Calculated properties

tetragonal CaPd2In7(100) slab in I4/mmm, 4.6 Å thick film by HSE06 (remark: doubtful: it includes the strain energy of another functional's geometry) → surface energy γ 0.8 J m⁻²
tetragonal Ag4Cu3(100) slab in I4mm, 5.6 Å thick film by PBEsol (remark: doubtful: the cells may differ in a second way, such as a distortion that only some of them made, so their differences needn't come from the stated change) → surface energy γ 1.3 J m⁻²